First-principles data

Crystal & Space group & Method & Result \\
\hline
CsFeO2 & I-42d & HSE06 & Eg^HSE06 4.77 eV \\
Li5Mn2P4 & I-4 & r2SCAN & calculated density 2.32 g cm⁻³; cohesive energy of the solid 3.13 eV per atom; D(EF) 0.261 per eV per atom \\